DFT results

Q: What does r2SCAN ΔSCF on HSE06 geometries give for an As atom (bonded to 2 Ga at 2.43 to 2.48 Å and 1 Al at 2.65 Å; 0.0 Å from the defect's centre; 0.5 Å into the GaAs from the interface) at an As dangling bond (backed by two Ga) (charge -1; 0.5 Å into the GaAs from the interface) in a stack of Al$_{2}$O$_{3}$ on arsenic-terminated (001) GaAs (remark: atoms' shifts narrowly missed their lab check; one small model of the interface)?
A: The As 3d BE shift vs. the same atom without the defect is -1.20 eV.

Q: What does HSE06 ΔSCF on r2SCAN geometries give for calcium replacing gallium ($\mathrm{Ca_{Ga}}$) in GaAs (charge -1, atom: As with 3 Ga at 2.40 Å and 1 Ca at 2.73 Å, 2.7 Å from the defect) (remark: such values missed their lab check; one k-point can split like atoms by about 0.3 eV)?
A: The As 3d core-level binding energy shift from the defect-free crystal is -0.88 eV.

Task: estimate the r2SCAN ΔSCF result for Be on Ga's site next to a vacancy of As in CuAu-I ordered InGaAs2 (space group P-4m2) (In and Ga in alternate (001) planes (the real alloy is mostly random), charge +2, atom: As with 1 Be at 2.21 Å, 1 Ga at 2.48 Å and 2 In at 2.62 Å, 2.2 Å from the defect) (remark: such values missed their lab check; one k-point can split like atoms by about 0.3 eV).
Answer: As 3d core-level binding energy shift from the defect-free crystal 0.20 eV, initial-state As 3d binding-energy shift with respect to the pristine crystal 0.11 eV and final-state contribution to the As 3d core-level shift relative to the perfect crystal 0.09 eV

Task: estimate the PBEsol ΔSCF on HSE06 geometries result for an As atom (bonded to 1 Ga at 2.45 Å, 1 Al at 2.59 Å and 1 In at 2.67 Å; 2.3 Å from the defect's centre; 0.8 Å into the In0.5Ga0.5As from the interface) at an As dangling bond (backed by one Al, one Ga and one In) with added OH (charge -2; 0.1 Å into the In0.5Ga0.5As from the interface) in a stack of Al$_{2}$O$_{3}$ on arsenic-terminated (001) In$_{0.5}$Ga$_{0.5}$As (remark: atoms' shifts narrowly missed their lab check; one small model of the interface; the alloy is an ordered stand-in; the passivant doesn't stay bonded at the defect; the defect has rebonded away from its first site).
Answer: As 3d binding energy minus its average over interior sites of the In$_{0.5}$Ga$_{0.5}$As without the defect -0.77 eV, As 3d binding energy shift due to initial-state effects, relative to the line averaged over the In$_{0.5}$Ga$_{0.5}$As interior before the defect is introduced -0.78 eV and As 3d CLS, final-state term (zero at the mean line inside defect-free In$_{0.5}$Ga$_{0.5}$As) 0.01 eV